With r2SCAN, we obtain for SrAgAu [P-6m2] a CIELAB lightness L* of 81, a CIELAB a* of -5, a CIE 1976 b* coordinate of -4 and a CIE 1976 a,b chroma of 6.
With r2SCAN with spin–orbit coupling, we obtain for Sr8As5Cl [I-4] a valence-band Δ$_{SO}$ of 0.21 eV, a spin-splitting energy ΔE (VB) of 0.00 meV and a conduction-band spin splitting of 0.00 meV.
With r2SCAN, we obtain for palladium metaarsenate [Pmna, #53] a formation energy of -1.03 eV per atom.
With r2SCAN, we obtain for Mg$_5$InGa$_6$ [Immm, #71] a CIELAB lightness L* of 93, a CIELAB a* of 0.00, a CIE 1976 b* coordinate of 0.00 and a CIE 1976 a,b chroma of 0.00.
With r2SCAN+rVV10, we obtain for Na2PbCeSe4 [P2/m] a conduction-band effective mass of 19.00 m₀.
Calculations on ScAgGa$_6$ [Cmmm, #65] with r2SCAN yield a principal component of the electric field gradient at the scandium site of 1.21 ×10²¹ V/m², an EFG asymmetry parameter η at the Sc site of 0.07, an abs(C$_Q$) for Sc of 6.45 MHz, a maximum scandium nuclear quadrupole resonance (NQR) frequency of 1.38 MHz, a principal component of the electric field gradient at the silver site of 8.46 ×10²¹ V/m² and an EFG asymmetry parameter η at the Ag site of 0.14.
With r2SCAN+rVV10 shifted to the HSE06 gap, we obtain for CsTiCl$_5$ [Imm2, #44] a threshold energy for direct absorption of 1 per micrometer of 3.94 eV, a calculated optical absorption onset relative to E$_g$ of 0.07 eV, a threshold energy for direct absorption of 10 per micrometer of 4.06 eV, an α at 589 nm (direct transitions only) of 0.00 per μm and an ideal solar cell efficiency for a 0.5 μm thick absorber with direct absorption only of 0.1 %.
Calculations on Mg$_2$IrSb [P6$_3$/mmc, #194] with r2SCAN yield a calculated E$_g$ of 0.00 eV.
With r2SCAN, we obtain for La$_3$Pt$_8$Ge [R3m, #160] an occupation n_5d per La atom of 2.1, a mean energy of the filled lanthanum 5d states measured from the Fermi level of -3.39 eV, an occupation n_4f per La atom of 0.2, a mean energy of the filled lanthanum 4f states measured from the Fermi level of -2.55 eV, an occupation n_5d per Pt atom of 8.9 and a mean energy of the filled platinum 5d states measured from the Fermi level of -3.45 eV.
Calculations on CaFeO(AsO$_4$) [P2$_1$2$_1$2$_1$, #19] with r2SCAN+U yield a magnetic moment per atom of 0.00 Bohr magnetons per atom.
Calculations on AlAu6Bi [P4/mmm] with r2SCAN yield a calculated E$_g$ of 0.00 eV.
Calculations on Ti6BP2 [P-62m] with r2SCAN yield a position of the reflectivity dip of 440 nm and a reflectance at the dip minimum of 41 %.
With r2SCAN+U shifted to the HSE06 gap, we obtain for Rb$_3$V(PO$_4$)$_2$ [P$\bar{3}$m1, #164] a threshold energy for direct absorption of 1 per micrometer of 3.27 eV, a calculated optical absorption onset relative to E$_g$ of 0.19 eV, a threshold energy for direct absorption of 10 per micrometer of 4.61 eV, an α at 589 nm (direct transitions only) of 0.00 per μm and an ideal solar cell efficiency for a 0.5 μm thick absorber with direct absorption only of 1.2 %.
Calculations on Y$_2$VO$_4$(AsO$_4$) [I$\bar{4}$m2, #119] with r2SCAN shifted to the HSE06 gap yield a long-wavelength index of refraction of 1.91, a high-frequency relative permittivity of 3.64, an index of refraction n for 589 nm light of 1.94, a long-wavelength Δn of 0.137, a birefringence at a wavelength of 589 nm of 0.147 and a ν$_d$ of 36.
Calculations on Cu2PdGe [I-4m2] with r2SCAN yield a plasma energy ħω_p of 6.81 eV, a root mean square (RMS) electron velocity on the Fermi surface of 7.71 ×10⁵ m/s, an interconnect figure of merit ρλ of 8.46 ×10⁻¹⁶ Ω m², a lowest free-carrier plasma energy of 6.66 eV, a largest principal plasma frequency of 7.10 eV and a product of resistivity and electron mean free path along the most favourable axis of 8.19 ×10⁻¹⁶ Ω m².
With r2SCAN+rVV10 shifted to the HSE06 gap, we obtain for C$_2$H$_3$CuN$_4$S [P2$_1$/c, #14] a long-wavelength index of refraction of 1.95, a high-frequency relative permittivity of 3.81, an index of refraction n for 589 nm light of 2.02, a long-wavelength Δn of 0.246, a birefringence at a wavelength of 589 nm of 0.278 and a ν$_d$ of 19.
Calculations on Pb$_2$AsI [R$\bar{3}$m, #166] with r2SCAN+rVV10 yield a real part of the relative permittivity at 633 nm of 26 and an imaginary part of the dielectric constant at a wavelength of 633 nm of 16.
Calculations on TiV$_3$Se$_8$ [R$\bar{3}$m, #166] with r2SCAN+rVV10 yield a calculated E$_g$ of 0.00 eV.
With r2SCAN, we obtain for BaGa$_2$Sn$_2$ [I4/mmm, #139] an abs(C$_Q$) for Ga of 15.7 MHz, a maximum gallium nuclear quadrupole resonance (NQR) frequency of 7.87 MHz, a principal component of the electric field gradient at the tin site of 3.95 ×10²¹ V/m² and an EFG asymmetry parameter η at the Sn site of 0.00.
With r2SCAN, we obtain for HfTaFe$_4$ [F$\bar{4}$3m, #216] a g(E$_F$) of 0.57 per eV per atom.
Calculations on Pt2AuZn [R-3m] with r2SCAN yield a plasma energy ħω_p of 7.12 eV, a root mean square (RMS) electron velocity on the Fermi surface of 8.30 ×10⁵ m/s, an interconnect figure of merit ρλ of 8.48 ×10⁻¹⁶ Ω m², a lowest free-carrier plasma energy of 6.07 eV, a largest principal plasma frequency of 7.59 eV and a product of resistivity and electron mean free path along the most favourable axis of 7.07 ×10⁻¹⁶ Ω m².
With r2SCAN, we obtain for NbMnB [P-62m] a calculated E$_g$ of 0.00 eV.
Calculations on Zr$_2$NbSi$_2$ [P4/mbm, #127] with r2SCAN yield an abs(C$_Q$) for Nb of 22.4 MHz, a maximum niobium nuclear quadrupole resonance (NQR) frequency of 3.73 MHz, a principal component of the electric field gradient at the silicon site of 1.88 ×10²¹ V/m² and an EFG asymmetry parameter η at the Si site of 0.59.
Calculations on Mg$_2$(O$_2$)F$_5$ [Cmmm, #65] with r2SCAN yield a principal component of the electric field gradient at the magnesium site of -0.50 ×10²¹ V/m², an EFG asymmetry parameter η at the Mg site of 0.02, an abs(C$_Q$) for Mg of 2.39 MHz, a maximum magnesium nuclear quadrupole resonance (NQR) frequency of 0.717 MHz, a principal component of the electric field gradient at the oxygen site of -15.6 ×10²¹ V/m² and an EFG asymmetry parameter η at the O site of 0.18.
With r2SCAN, we obtain for CaRuPdGe$_2$ [I$\bar{4}$m2, #119] a bulk modulus B of 109 GPa.
Calculations on La6Rh4Pd [I-42m] with r2SCAN yield a worst-axis resistivity scaling figure of merit ρ$_0$ × λ of 29.3 ×10⁻¹⁶ Ω m².
With r2SCAN, we obtain for KZn(CO3)F [P-6c2, hexagonal] an elastic constant C$_{11}$ of 103 GPa, an elastic constant C$_{12}$ of 44.7 GPa, an elastic constant C$_{13}$ of 41.6 GPa, an elastic constant C$_{33}$ of 96.8 GPa and an elastic constant C$_{44}$ of 16.0 GPa.
Calculations on HfTiN [Cmmm, #65] with r2SCAN yield an elastic constant C$_{44}$ of 159 GPa, an elastic constant C$_{55}$ of 134 GPa and an elastic constant C$_{66}$ of 44.3 GPa.
Calculations on YSc$_2$Ir$_9$ [R$\bar{3}$m, #166] with r2SCAN yield a real part of the relative permittivity at 633 nm of -5.6 and an imaginary part of the dielectric constant at a wavelength of 633 nm of 30.
Calculations on EuZnAsH [P3m1, #156] with HSE06 yield a calculated minimum vertical gap between the valence and conduction bands of 1.38 eV.
Calculations on Ca6Pd5Cu [Immm] with r2SCAN yield a real part of the relative permittivity at 633 nm of -12 and an imaginary part of the dielectric constant at a wavelength of 633 nm of 7.6.
Calculations on Sc$_3$TaIr$_4$ [I4/mmm, #139] with r2SCAN yield a hyperbolic bandwidth of 0.00 eV and an average imaginary part of the interband relative permittivity (800–2500 nm) of 27.